DFT results

At the r²SCAN level, MgPd4Al3 [P4/mmm] shows a C11 of 246 GPa, a C12 of 78.3 GPa, a C13 of 132 GPa, a C33 of 180 GPa, a C44 of 83.0 GPa and a C66 of 30.3 GPa.
According to r²SCAN+rVV10, C<sub>3</sub>H<sub>10</sub>Br<sub>3</sub>HgN [P2<sub>1</sub>/c, #14] has a C11 of 14.6 GPa, a C12 of 10.7 GPa, a C13 of 8.1 GPa, a C22 of 17.3 GPa, a C23 of 8.0 GPa and a C33 of 18.8 GPa.
According to r²SCAN, Sc<sub>2</sub>(SeO<sub>3</sub>)<sub>2</sub>(SeO<sub>4</sub>) [P2<sub>1</sub>/c, #14] has a C11 of 135 GPa, a C12 of 32.5 GPa, a C13 of 13.9 GPa, a C22 of 126 GPa, a C23 of 37.3 GPa and a C33 of 68.4 GPa.
According to r²SCAN, K<sub>4</sub>B<sub>10</sub>O<sub>15</sub>(OH)<sub>4</sub> [C2/c, #15] has a C46 of -6.1 GPa.
According to r²SCAN, La2YRh4Ge3 [P-4m2] has a C11 of 179 GPa, a C12 of 96.0 GPa, a C13 of 95.7 GPa, a C33 of 166 GPa, a C44 of 23.6 GPa and a C66 of 68.3 GPa.
According to r²SCAN, Ti<sub>4</sub>TaC<sub>4</sub> [I4/m, #87] has a C11 of 468 GPa, a C12 of 91.2 GPa, a C13 of 116 GPa, a C33 of 461 GPa, a C44 of 138 GPa and a C66 of 173 GPa.
At the r²SCAN+rVV10 level, C<sub>14</sub>H<sub>22</sub>CoN<sub>4</sub>O<sub>10</sub> [P-1, #2] shows a C11 of 21.4 GPa, a C12 of 14.3 GPa, a C13 of 11.9 GPa, a C22 of 40.2 GPa, a C23 of 13.4 GPa and a C33 of 37.8 GPa.
According to r²SCAN, BiCuSnS<sub>4</sub> [Imma, #74] has a C44 of 35.3 GPa, a C55 of 29.6 GPa and a C66 of 21.0 GPa.
At the r²SCAN+rVV10 level, C<sub>4</sub>H<sub>16</sub>N<sub>2</sub>O<sub>8</sub>S<sub>2</sub>Zn [C2/m, #12] shows a C44 of 9.2 GPa, a C55 of 9.1 GPa, a C66 of 3.3 GPa, a C15 of 8.8 GPa, a C25 of -0.7 GPa and a C35 of -1.1 GPa.
At the r²SCAN+rVV10 level, Nb<sub>3</sub>TeI<sub>7</sub> [P6<sub>3</sub>mc, #186] shows a C11 of 88.9 GPa, a C12 of 23.0 GPa, a C13 of 7.1 GPa, a C33 of 34.0 GPa and a C44 of 8.2 GPa.
At the r²SCAN+rVV10 level, C<sub>2</sub>H<sub>6</sub>K<sub>3</sub>O<sub>8</sub>P [P-1, #2] shows a C11 of 47.7 GPa, a C12 of 17.0 GPa, a C13 of 24.8 GPa, a C22 of 54.8 GPa, a C23 of 19.1 GPa and a C33 of 64.1 GPa.
At the r²SCAN+rVV10 level, TlAlS<sub>2</sub> [C2/c, #15] shows a C44 of 5.6 GPa, a C55 of 5.6 GPa, a C66 of 34.8 GPa, a C15 of -0.1 GPa, a C25 of -0.1 GPa and a C35 of -0.6 GPa.
According to r²SCAN+U, LiFe(AsO<sub>4</sub>)(OH) [P-1, #2] has a C11 of 150 GPa, a C12 of 48.5 GPa, a C13 of 37.2 GPa, a C22 of 180 GPa, a C23 of 60.4 GPa and a C33 of 133 GPa.
At the r²SCAN+U level, La<sub>4</sub>Co<sub>3</sub>CrO<sub>12</sub> [P-1, #2] shows a C44 of 101 GPa, a C55 of 76.1 GPa, a C66 of 88.0 GPa, a C14 of 1.7 GPa, a C15 of 9.2 GPa and a C16 of -0.2 GPa.
At the r²SCAN level, SrHgO<sub>2</sub> [R-3m, #166] shows a C11 of 79.3 GPa, a C12 of 34.2 GPa, a C13 of 51.0 GPa, a C33 of 197 GPa, a C44 of 3.4 GPa and a C14 of -1.6 GPa.
At the r²SCAN level, YCuSi<sub>2</sub> [Cmcm, #63] shows a C11 of 188 GPa, a C12 of 73.7 GPa, a C13 of 49.8 GPa, a C22 of 219 GPa, a C23 of 91.7 GPa and a C33 of 196 GPa.